{"formula": "VCuPCl", "sg": "Fmm2, #42", "xc": "PBE+D3(BJ)", "remark": "not the ground state", "volume per atom [Å3/atom]": 15}
{"formula": "ordered WS0.75Se1.25", "sg": "P3m1, #156", "case": "P3m1 ordering, 10% unlike pairs", "xc": "PET-OMAD-S+D3(BJ) (machine-learned potential)", "total energy minus that of the P3m1 configuration in which 30% of pairs are unlike [meV atom⁻¹]": 5.728}
{"formula": "InGe2TaTe8", "sg": "Cm, #8", "xc": "rev-vdW-DF2", "formation energy from the elements [eV/atom]": -0.1}
{"formula": "Al2CuNi", "sg": "P4/mmm, #123", "xc": "revPBE", "formation energy from the elements [eV/atom]": -0.4}
{"formula": "AlInCdO4", "sg": "R3m, #160", "case": "(0001) in-plane biaxial strain of +1.5%", "xc": "LAK", "remark": "doubtful", "hole conductivity effective mass (directional harmonic mean) [m_e]": 3.970}
{"formula": "TiV3O8", "sg": "Cm", "xc": "DFT-PBEsol", "volume per atom [Å3/atom]": 11}
{"formula": "MoSeTe", "sg": "P-6m2, #187", "case": "(0001) in-plane biaxial strain of +2.25%", "xc": "rev-vdW-DF2", "strain perpendicular to the (0001) plane [%]": -1.058}
{"formula": "HfSiC2", "sg": "R3m, #160", "case": "(0001) in-plane biaxial strain of +2%", "xc": "DFT-PBEsol", "calculated lowest direct band-gap energy E_dir [eV]": 1.285}